Computed values

* YAcO2Cl2 (Pmc21): r2SCAN ΔH_f -3.46 eV atom⁻¹